DFT results

Calculations on glide on (111) with slip vector 1/6[-1-12] in cubic ZrC [Fm-3m] with RPBE on r2SCAN geometries (remark: not checked against measurements) yield a generalized stacking fault energy (GSFE) at the end of the slip path, relaxed only normal to the fault plane of 2579 mJ/m². With LDA on r2SCAN geometries, we obtain for glide on (111) with slip vector 1/6[11-2] in cubic Ni3Si [Pm-3m] (cut between adjacent atomic planes with a spacing of 2.00 Å) (remark: not checked against measurements) a generalized stacking fault energy (GSFE) at the end of the slip path, relaxed only normal to the fault plane of 727 mJ/m². Calculations on glide on (110) with slip vector 1/2[1-11] in cubic IrAl [Pm-3m] (εxx = εyy = +2%, with x and y in the plane) with PBEsol on r2SCAN geometries (remark: not checked against measurements) yield a generalized stacking fault energy (GSFE) at the end of the slip path, relaxed only normal to the fault plane of 1540 mJ/m².